Computed values

| compound | space group | functional | mean distance from P to its 7 nearest neighbours [Å] | mean distance from As to its 7 nearest neighbours [Å] |
|---|---|---|---|---|
| monoclinic AsMg2Ni10P3 | C2, no. 5 | r2SCAN | 2.243 | 2.328 |